{"formula": "LiNbCl6", "sg": "R-3", "xc": "PBE0@PBE", "calculated smallest direct gap [eV]": 4.483}